First-principles data

Calculations on Pt2MnGa [Fm-3m] (on the lattice of Ni2MnGa) with WC yield a density of states within about 0.2 eV of the Fermi level of 0.579 states/eV per atom, a mean Fermi velocity of 4.703 10⁵ m/s, a spin polarisation near the Fermi level of -32.18 % and a largest spin moment on one atom of 3.170 μB.
Calculations on Al2SSe2 [I41md] (at 2 GPa) with MN12-SX yield a calculated smallest direct gap of 3.400 eV and a median energy of the optical transitions of 7.258 eV.